Within PW6B95-D3(BJ)//ωB97X-D3(BJ), the gas-phase silylation TaBr5 + SiH2Cl2 → Ta(SiHCl2)Br4 + HBr (remark: not checked against measurements) is found to have a reaction enthalpy at 298 K of 99.2 kJ/mol.

wurtzite GaN containing 16.7 at.% boron relative to total cations ((0001) film, +1% biaxial strain, one Ga40B8N48 SQS) was studied in DFT (PBEsol) (remark: not checked against measurements), where its lattice constant a equals 3.105 Å and its lattice constant c equals 5.002 Å.

A surface O atom (bonded to Si, and to Hf of the adsorbate; 0.3 Å below the adsorbate-free surface's top heavy atom) beside the adsorbed product of the step O-Hf(C5H5)(NMe2)2* + NH3 → O-Hf(NH2)(NMe2)2* + CpH (earlier: HfCp(NMe2)3 binds at O-H and loses NMe2 as HNMe2) on (101) face of alpha-cristobalite SiO2 carrying 4.9 hydroxyls per square nanometre as single silanols (θ = 0.61 nm⁻²) was studied in r2SCAN on r2SCAN+rVV10 geometries (remark: the product may have lower forms), where its Bader charge of O (ground state) equals -1.49 e and its Bader charge of O (with the core hole, counting its charge) equals -0.84 e.

Within r2SCAN-D4//ωB97X-D3(BJ), F⁺ fragment ion production via e⁻ + BFBr2 → BBr2 + F⁺ + 2e⁻ in the gas phase (remark: not checked against measurements) is found to have a thermochemical threshold energy at 0 K of 24.37 eV.

the gas-phase protolysis Ni(tmeda)Cl2 + HI → Ni(tmeda)ClI + HCl (tmeda: tetramethylethylenediamine) was studied in transition-state theory with Eckart tunneling on PW6B95-D3(BJ)//ωB97X-D3(BJ) (remark: the same calculation in ωB97M-V missed its lab check on rates), where its log10 of the rate constant in cm³ molecule⁻¹ s⁻¹ (100 °C, high-pressure limit) equals -12.6, its log10 of the rate constant in cm³ molecule⁻¹ s⁻¹ (200 °C, high-pressure limit) equals -12.9, its log10 of the rate constant in cm³ molecule⁻¹ s⁻¹ (300 °C, high-pressure limit) equals -13.1 and its log10 of the rate constant in cm³ molecule⁻¹ s⁻¹ (400 °C, high-pressure limit) equals -13.1.

the clean Ta(110) surface with adsorbed ethanol (coverage 0.81 per nm², reacted: split into C2H5O (on Ta) and H (on Ta), 1 O-H bond opened) was studied in vdW-DF2 (remark: the same calculation in r2SCAN+rVV10 missed its lab check; other products may be lower), where its reactive adsorption energy from the gas (negative if exothermic) equals -3.06 eV.

Within r2SCAN on r2SCAN+rVV10 geometries, an In atom (bonded to 2 C, and to 2 Ni of the surface) of intact adsorbed InMe3 on bare NiSi(010), in the setting Pnma, whose b is the shortest axis (coverage 0.89 per nm²) (remark: the thin slab distorts; the surface is metastable, as it has a lower form; partly dissociated, with a bond stretched by over 18%; at best metastable, as a reacted form is lower) is found to have a Bader charge of In (ground state) of 1.06 e, a Bader charge of In (with the core hole, counting its charge) of 1.22 e and an adsorbate's gain of Bader electrons with the core hole (which overstates the charge transfer) of 0.74.

the gas-phase oxidative addition WCp2 + H2O → WHCp2(OH) was studied in ωB97X-D3(BJ), where its O-H distance (broken bond, in the product) equals 2.46 Å, its O-H Mayer bond order (broken bond, in the product) equals 0.00, its W-O distance (new bond in the product) equals 2.04 Å, its W-O Mayer bond order (new bond in the product) equals 0.94, its W-H distance (new bond in the product) equals 1.70 Å and its W-H Mayer bond order (new bond in the product) equals 0.90.

Within HISS + transition-state theory with r2SCAN prefactors, an interstitial H2 molecule in amorphous Ga-Zn oxide (Ga:Zn = 5:1) (mean over sites beside voids) (remark: a learned potential made the glass; not checked against measurements) is found to have a log10 of the lowest-barrier hop's rate per second (charge 0, from H2 to one H on metal and a hydroxyl, at 100 °C) of -0.7, a log10 of the lowest-barrier hop's rate per second (charge 0, from H2 to one H on metal and a hydroxyl, at 250 °C) of 2.9 and a log10 of the lowest-barrier hop's rate per second (charge 0, from H2 to one H on metal and a hydroxyl, at 400 °C) of 4.9.

the first transition state in the aqueous cleavage of the Si-Si bond of Si(SiH3)2(OH)-SiH3 (a cluster model of silicon) by F⁻ (6 further explicit waters, etchant at 1 mol/L, associative path; at this point: Si-F forms) was studied in B3LYP-D4/C-PCM, where its Si-Si distance (bond to the leaving group) equals 2.393 Å, its magnitude of the imaginary frequency equals 96 cm-1, its Si-F distance (forming bond) equals 2.253 Å and its angle between the forming bond and the bond to the leaving group equals 178 degrees.

Within rev-vdW-DF2, the reaction CH3CH* → CH2CH* + H* on Al-terminated RuAl(100) is found to have a C-H distance in the transition state (breaking bond) of 1.77 Å, a magnitude of the transition state's imaginary frequency (rigid slab) of 631 cm-1, a net Bader charge on the adsorbate in the transition state of -1.58 e and a zero-point correction to the forward barrier of -0.15 eV.

Ta on the B site in monoclinic Al7 B1 N8 (No. 8) (atomically ordered alloy) was studied in hybrid DFT (HSE06), where its emission width at 300 K (hole capture at charge +1) equals 0.66 eV.

The reaction N-H* + MoF6 → N-MoF5* + HF on amorphous Si3N4 slab terminated by F (4.3 per nm²) and NH (4.3 per nm²) (surface cell area 1.16 nm²) was studied in rev-vdW-DF2//r2SCAN+rVV10 (remark: not checked against measurements; its edge-sharing tetrahedra may be unusually reactive; one patch of a glass that a learned potential made; the slab has a lower form), where its reaction energy (from the separated reactants to the adsorbed products) equals -0.29 eV, its reaction energy (from the separated reactants to the separated products) equals 0.08 eV and its desorption energy of the gaseous product equals 0.37 eV.

Within rev-vdW-DF2, atomic Al adsorbed on Al/Co-terminated CoAl(110) is found to have a shortest bond from adsorbate Al to surface Co of 2.30 Å and a shortest bond from adsorbate Al to surface Al of 2.74 Å.

Within HSE06 band edges on the r2SCAN+rVV10 line-up, a shorted capacitor of polar (Pca21) Hf0.5Zr0.5O2 (001) between Co-ended CoSi2(001) electrodes (8 cation planes thick, ordered alloy, fluorite-type CoSi2 strained to fit the film, abrupt single-domain model, polarization counted from cubic fluorite) (remark: this method missed its lab check; the electrode is strained by up to 5.1%) is found to have an electron barrier (interface that the polarization points away from) of 2.01 eV, an electron barrier (interface that the polarization points toward) of 3.19 eV, a hole barrier (interface that the polarization points away from) of 3.78 eV and a hole barrier (interface that the polarization points toward) of 2.60 eV.

O interstitial in 3:1:1 (In:Ga:Zn) amorphous In-Ga-Zn oxide (site hosting a peroxide (O₂²⁻) unit at defect charge 0, one O lying 2.19 and 2.25 Å from two In, the other 2.05 Å from Zn and 2.23 Å from In, electron chemical potential at the CBM, ½O2 reference state) was studied in DFT (r2SCAN) (remark: a learned potential made the glass; not checked against measurements, and a related check on crystals missed; one site in one model), where its formation energy (charge 0) equals 0.72 eV.

the reaction Al(CH3O)* → Al* + CH3O* on Al-terminated Al3Ta(110) was studied in r2SCAN+rVV10//rev-vdW-DF2 (remark: the same calculation in rev-vdW-DF2 missed its lab check; no saddle, as the path falls straight to the products), where its energy of the proposed path's top above the adsorbed reactant equals 0.39 eV.

Within rev-vdW-DF2//r2SCAN+rVV10, the reaction GeH4(g) + H* → GeH3* + H2(g) (exchange with a surface group; the molecule's Ge atom gives one of its own H atoms to the leaving group, and takes the surface's) at a surface Si atom on H-covered Si(001)-2×1, with one Ge atom just under the site (2.36 nm² supercell) (remark: not checked against measurements; a lower path may exist) is found to have an activation barrier (from the adsorbed state) of 1.94 eV, a transition-state energy (relative to the separated reactants) of 1.74 eV, a reverse barrier (from the adsorbed products) of 2.11 eV and an overall barrier (largest rise from any state to a later one, desorption included) of 1.94 eV.

Within PBE0-D3(BJ)//ωB97X-D3(BJ), the gas-phase ion-pair formation e⁻ + GaMe2(StBu) → GaMe(StBu)⁺ + CH3⁻ + e⁻ (remark: not checked against measurements) is found to have a thermochemical threshold energy at 0 K of 9.17 eV.

Within HSE06 ΔSCF, a C atom (bonded to 1 O at 1.53 Å and 3 Si at 1.89 to 1.92 Å; 2.2 Å from the defect's centre; 1.1 Å into the 4H-SiC from the interface) at interstitial H (charge +1; 0.5 Å into the amorphous SiO2 from the interface) in a stack of SiO2 film on (1-100)-oriented 4H-SiC (remark: atoms' shifts narrowly missed their lab check; one small model of the interface) is found to have a core-level C 1s binding-energy shift (relative to the mean line inside the 4H-SiC without the defect) of 2.72 eV.

Within rev-vdW-DF2, SiI3 on Co/Si-terminated CoSi(100) with 7.7 preadsorbed O atoms/nm² (supercell area of 1.17 nm²) (remark: the surface itself rearranges; the layer rearranges into a lower form than its reference; the layer has a lower arrangement that the search missed) is found to have a shortest bond from adsorbate I to surface Co of 2.62 Å, a shortest bond from adsorbate I to surface Si of 3.08 Å, a shortest bond from adsorbate Si to surface Co of 2.14 Å, a shortest bond from adsorbate Si to surface Si of 2.82 Å and a longest I-Si bond length within the adsorbate of 2.78 Å.

the reaction Si3H8* → SiH3SiH2* + SiH3* on Si-terminated tetragonal MoSi2(112) precovered with 12.1 O per nm² (1.24 nm² cell) was studied in r2SCAN+rVV10//rev-vdW-DF2 (remark: the same calculation in rev-vdW-DF2 missed its lab check on clean surfaces' barriers; the layer has a lower arrangement that the search missed; the surface itself rearranges; may include a further rebuilding of the surface; a lower path, on which other bonds change too, may exist; only an estimate, as no saddle converged; it binds differently on the clean surface), where its energy of the transition state less that on the clean surface, both relative to the gas equals 0.61 eV.

Within transition-state theory on optB88-vdW//r2SCAN+rVV10, the reaction Ru(EtCp)2 → C14H17Ru* + H* (by C-H scission; Ru(EtCp)2 = bis(ethylcyclopentadienyl)ruthenium) at a full inhibitor layer of 3-hexyne (bound by hexyne → C6H9* + ½ H2; 3.3 per nm²), less one molecule per cell, on Mo (110), bare (1.54 nm² periodic slab, gas held at 10 Pa) (remark: not checked against measurements; assumes that the H is carried off; with estimated vibrations) is found to have a log10 of the net rate per site in s⁻¹, ignoring competing reactions (150 °C) of 2.1, a log10 of the net rate per site in s⁻¹, ignoring competing reactions (250 °C) of 1.4 and a log10 of the net rate per site in s⁻¹, ignoring competing reactions (350 °C) of 1.0.

the gas-phase dissociative ionization e⁻ + SiH2(OMe) → SiH(OMe) + H⁺ + 2 e⁻ was studied in ωB97M-V//ωB97X-D3(BJ) (remark: not checked against measurements), where its thermochemical threshold energy at 0 K equals 15.62 eV.

F at the coherent Ir(111)/Ru(0001) interface (one solute atom per 0.77 nm², with Ru strained 0.5% and 0.5% to fit a 1:1 surface-cell match at 0° rotation) was studied in DFT (PBEsol) (remark: the same calculation in r2SCAN missed its lab check; an idealized interface, with no sites tried inside the Ru; the conductor would break within itself first), where its Rice-Wang change in the work of separation per solute atom (negative if embrittling) (solute on the Ru fracture surface) equals -4.84 eV.

The B interstitial in m-hafnium dioxide (charge +1, atom: O with 1 B at 1.41 Å and 3 Hf at 2.15 to 2.30 Å, 1.4 Å from the defect) was studied in HSE06 ΔSCF on r2SCAN geometries (remark: such values missed their lab check), where its core-level O 1s binding-energy shift (relative to the same site in the perfect crystal) equals 2.11 eV and its core-level O 1s binding-energy shift (relative to the mean over O's sites in the perfect crystal) equals 1.85 eV.

HBr-mediated Ga–P bond scission in the GaP model cluster Ga(OH)2(H2O)-PH2 in water (microsolvated by 3 additional H2O, c(preassociated etchant) = 1 mol/L, entering ligand first adds to the metal center) was studied in LC-ωPBE-D3(BJ)/SMD//B3LYP-D4 (remark: this method missed its lab check; the change with temperature is unreliable; the metal has fewer neighbors than in many solids, so may react far more easily than its film; the metal may hold too few waters; ωB97M-V's barriers on metals are below measured ones), where its log10 of the Eyring rate per bond in s⁻¹ (80 °C, 1 mol/L of preassociated etchant) equals 3.7.

Within LAK on r2SCAN geometries, an In atom (bonded to 5 O; to 6 O without the defect; 2.26 Å from the defect) at an O vacancy (charge +2; the missing O was bonded to 1 In and 3 Zn; nearest metals Zn at 2.0 Å, In at 2.3 Å, Zn at 2.4 Å, Zn at 2.5 Å and In at 3.6 Å) in non-crystalline In–Ga–Zn oxide with [In]:[Ga]:[Zn] = 5:1:6 (remark: such values missed their lab check, which had only other elements; a learned potential made the glass) is found to have a quadrupole coupling C_Q of ¹¹⁵In of 218 MHz.

Within harmonic transition-state theory on RPBE//rev-vdW-DF2, MoI2_ads → MoI_ads + I_ads on silicon-terminated Mo3Si(110) is found to have a log10 of the forward rate constant in s⁻¹ (200 °C) of 9.2, a log10 of the forward rate constant in s⁻¹ (300 °C) of 9.8, a log10 of the forward rate constant in s⁻¹ (400 °C) of 10.2 and a log10 of the backward rate constant in s⁻¹ (300 °C, per site at unit coverages) of 11.3.

Within detailed balance with unit sticking on rev-vdW-DF2, SiCl2(ads) on Rh(111) (remark: this method missed its lab check on binding energies) is found to have a log10 of the desorption rate constant in s⁻¹ (200 °C) of -18.5, a log10 of the desorption rate constant in s⁻¹ (300 °C) of -12.4 and a log10 of the desorption rate constant in s⁻¹ (400 °C) of -8.1.

Within hybrid DFT (HSE06), Ga on the Mo site in molybdenite (molybdenum(IV) sulfide) (No. 194) (remark: not checked against measurements) is found to have a transition level above valence band (0/-1) of 0.43 eV and a transition level below conduction band (0/-1) of 1.02 eV.

Within r2SCAN+rVV10//rev-vdW-DF2, CH2C adsorbed on Si-terminated IrSi(011) (axes b < a < c) (remark: the same calculation in rev-vdW-DF2 missed its lab check) is found to have a formation energy (against CH4(g) and H2(g)) of 2.74 eV.